First-principles data

DFT-HSE06 predicts that F on O's site next to Fe on Ga's site in beta-Ga2O3 (C2/m) (charge +1, spin 5/2, on the O site with 3 Ga at a mean 1.91 Å and the Ga site with 6 O at a mean 2.00 Å, about C1 symmetry, nucleus: Fe with 5 O at 1.93 to 2.10 Å and 1 F at 2.19 Å, part of the defect and with the most spin) (remark: transition-metal guests' couplings missed their lab check; the orbital term is left out, and may be large) has a ⁵⁷Fe hyperfine principal value of smallest magnitude of -19.6 MHz, a ⁵⁷Fe hyperfine principal value of intermediate magnitude of -20.0 MHz, a ⁵⁷Fe hyperfine A-tensor principal value (largest in magnitude) of -20.1 MHz and a core-polarization contribution to the ⁵⁷Fe isotropic hyperfine coupling constant of -29.9 MHz.